DFT results

At the GGA-PBE level, Ti<sub>3</sub>CN<sub>2</sub> (No. 71) shows a density of states within about 0.2 eV of the Fermi level of 0.355 states/eV per atom.

At the GGA-PBEsol level, Ge5Sn (I-4m2) (remark: doubtful) shows a density of states within about 0.2 eV of the Fermi level of 0.045 states/eV per atom.